{"formula": "free-standing ZrO2 slab (parent phase: polar orthorhombic Pca21, orientation: (111), cation layers: 8)", "case": "polar axis c, with 4 H2O taken up on each face per 46 Å² cell", "xc": "r2SCAN+rVV10", "remark": "not checked against measurements; some molecules are loosely bound and turn easily; sensitive to the arrangement of H; the k-mesh can miss a band edge", "IP of the P+ surface [eV]": 3.46, "ionization potential (IP) of the negative polar face [eV]": 7.68, "electron affinity (EA) on the face with positive polarisation charge [eV]": 1.27, "electron affinity (negative polarization face) [eV]": 5.49, "computed band gap E_g (counting any surface states) [eV]": 2.18}
{"formula": "a free-standing (111) film of 5 cation layers cut from monoclinic (P21/c) HfO2", "case": "with 1 × (O replaced by 2 Cl) on each face per 49 Å² cell", "xc": "r2SCAN+rVV10", "remark": "the same calculation in HSE06 missed its lab check; the k-mesh can miss a band edge", "bulk-referenced ionization potential (average of the two surfaces) [eV]": 8.36}